Calculated properties

Calculations on P4/nmm ZrS(001) on Im-3m Fe(110) with r2SCAN+rVV10 yield a work per unit area to separate the interface into two free surfaces of 2.29 J/m^2, a minimum atom–atom distance between film and substrate of 2.25 Å and a contact potential difference of -1.56 eV.

With r2SCAN+rVV10 with HSE06 band edges, we obtain for the cubic Dy2O3 (110)/tetragonal Ga2AsP (112) [zincblende (110)] heterojunction (remark: 4f levels left out) a valence-band offset (Dy2O3 minus Ga2AsP) of -3.11 eV and a conduction-band offset (Dy2O3 minus Ga2AsP) of 0.62 eV.

Calculations on PtGe on 6H-SiC(0001) with r2SCAN yield an interface energy per unit area of 1.29 J/m^2.

With r2SCAN with hybrid band edges, we obtain for amorphous Ta0.6Ge0.4O2.3 on GaN (remark: a learned potential made the glass; this method failed a lab check: barrier for electrons) a conduction-band offset (Ta0.6Ge0.4O2.3 minus GaN) of 1.535 eV.

Calculations on a bcc K (110) contact on cubic GaP (110) with r2SCAN+rVV10 with HSE06 band edges (remark: this method failed a lab check: a barrier's change between two metals on one substrate) yield an electron barrier height of 1.47 eV and a hole barrier height of 0.74 eV.

With r2SCAN with HSE06 band edges, we obtain for Pt2Te3 on 6H-SiC(0001) (remark: this method failed its lab check) an electron barrier height of 0.67 eV and a hole barrier height of 2.24 eV.

Calculations on the Cd0.5Mg0.5Te/InSb heterojunction, (110) orientation, at the in-plane lattice constant of InSb with HSE06 with spin–orbit coupling (remark: this method failed a lab check: barrier for electrons) yield a conduction-band offset (InSb minus Cd0.5Mg0.5Te) of -0.872 eV.

With r2SCAN, we obtain for Al_Si substitutional impurity at the ScSi(010)∥Si(001) interface (1.69×10¹⁴ per cm²) (remark: a nearly equal site gives another shift; a lone dopant may differ; an idealized interface; this method failed its lab check) a relative energy when substituting for Si in the bulk-like region of Si (main interface site = 0) of 1.08 eV, a substitutional impurity energy in the seventh atomic plane of silicon, referenced to the principal interface site of 0.80 eV, a ΔE (substituting for Si in Si atomic layer 3, relative to the main interface site) of 0.03 eV, a site energy when replacing a host atom in the second silicon atomic layer, with the main interface site taken as zero of 0.00 eV, an E(Si site, 1st atomic layer of Si) − E(main interface site) of 0.84 eV and a solute energy measured from the principal interface site (substitutional for Si, third ScSi atomic plane) of 0.91 eV.